Computed values

| compound | symmetry | method | mean bond length between the I site and its 6 nearest neighbours [Å] |
|---|---|---|---|
| Na2TlInI4 | P2/m | DFT (r2SCAN) | 3.382 |